We ran PBEsol ΔSCF on r²SCAN+rVV10 geometries on a Si atom (in F3Si; bonded to 3 F, and to C of the surface) of reacted SiF4 (split into CH3F3Si (with CH3 from the slab, with no bond to the surface) and F (on Si)) on TMS-functionalized α-cristobalite SiO2(101) with 2.4 O-TMS and 2.4 OH per nm² (coverage = 0.61/nm2) (remark: not checked against measurements; one of several forms of this termination; other products may be lower) and found that its core-level Si 2p3/2 binding-energy shift (relative to Si bonded to 4 F in gaseous SiF4) is -3.06 eV.
When a Si atom (in C3H9Si; bonded to 3 C, and to N of the surface) of the adsorbed product of the step N-H* + SiMe3(NMe2) → N-SiMe3* + HNMe2 on a-Si3N4 with 4.3 NH2 sites and 4.3 NH sites per nm² of surface (coverage = 0.86/nm2) is calculated with r²SCAN ΔSCF on r²SCAN+rVV10 geometries (remark: not checked against measurements; one small patch, and a learned potential made the glass; the surface is metastable, as it has a lower form; the product may have lower forms), the core-level Si 2p3/2 binding-energy shift (relative to Si bonded to N and 3 C in gaseous SiMe3(NMe2)) is -1.36 eV, the initial-state part of the Si 2p3/2 shift (relative to Si bonded to N and 3 C in gaseous SiMe3(NMe2)) is -0.33 eV and the final-state (screening) part of the Si 2p3/2 shift (relative to Si bonded to N and 3 C in gaseous SiMe3(NMe2)) is -1.03 eV.
When a Si atom (in Cl2Si; bonded to 2 Cl, and to 3 Ir of the surface) of reacted SiH2Cl2 (split into Cl2Si (on Ir) and 2 × H (on Ir)) on Ir(111) (clean surface) (coverage = 0.98/nm2) is calculated with PBEsol ΔSCF on r²SCAN+rVV10 geometries (remark: not checked against measurements; other products may be lower), the core-level Si 2p3/2 binding-energy shift (relative to Si bonded to 2 H and 2 Cl in gaseous SiH2Cl2, after adding the adsorbate-free surface's work function) is -2.40 eV.
We ran HSE06 ΔSCF on r²SCAN+rVV10 geometries on a Si atom (bonded to 4 F, and to 2 O of the surface) of intact adsorbed SiF4 on hydroxylated monoclinic HfO2(-111), with 2.3 terminal OH and 2.3 bridging OH per nm² (coverage 0.76 per nm²) (remark: not checked against measurements) and found that its core-level Si 2p3/2 binding-energy shift (relative to Si bonded to 4 F in gaseous SiF4) is -3.47 eV.
When a Si atom (in a molecule with no bond to the surface; bonded to 3 C and Cl) of intact adsorbed SiMe3Cl on amorphous Al2O3 with 7.2 OH groups/nm² (coverage = 0.90/nm2) is calculated with PBEsol ΔSCF on r²SCAN+rVV10 geometries (remark: not checked against measurements; one small patch, and a learned potential made the glass; the surface is metastable, as it has a lower form; at best metastable, as a reacted form is lower), the core-level Si 2p3/2 binding-energy shift (relative to Si bonded to 3 C and Cl in gaseous SiMe3Cl) is -0.86 eV.
We ran r²SCAN ΔSCF on r²SCAN+rVV10 geometries on a Si atom (in H8NSi3; bonded to 2 H and N, and to Si of the surface) of reacted trisilylamine (split into H8NSi3 (on Si) and H (on Si)) on clean (100) surface of silicon with p(2×2) ordering of buckled dimers (coverage = 0.85/nm2) (remark: not checked against measurements; other products may be lower) and found that its core-level Si 2p3/2 binding-energy shift (relative to Si bonded to 3 H and N in gaseous SiH3(NSi2H6)) is -1.22 eV, its initial-state part of the Si 2p3/2 shift (relative to Si bonded to 3 H and N in gaseous SiH3(NSi2H6)) is 0.98 eV and its final-state (screening) part of the Si 2p3/2 shift (relative to Si bonded to 3 H and N in gaseous SiH3(NSi2H6)) is -2.20 eV.
We ran RPBE ΔSCF on r²SCAN+rVV10 geometries on a Si atom (in SiH; bonded to H, and to 3 Ru of the surface) of reacted SiH4 (split into SiH (on Ru) and 3 × H (on Ru)) on bare Ru(0001) (coverage 0.99 per nm²) (remark: not checked against measurements; other products may be lower) and found that its core-level Si 2p3/2 binding-energy shift (relative to Si bonded to 4 H in gaseous SiH4, after adding the adsorbate-free surface's work function) is -2.99 eV.